Calculated properties

Calculations on vanadium incorporated on the Ti sublattice in TiZrPb₂O₆ (R3m) with DFT-HSE06 (remark: this charge state isn't settled) yield a shortest V–O separation, defect charge +1 of 1.72 Å, an off-center distance of the V dopant, charge state +1 of 0.05 Å, a shortest V–O separation, defect charge 0 of 1.70 Å, an off-center distance of the V dopant, charge state 0 of 0.08 Å, a shortest V–O separation, defect charge -1 of 2.00 Å and an off-center distance of the V dopant, charge state -1 of 0.09 Å.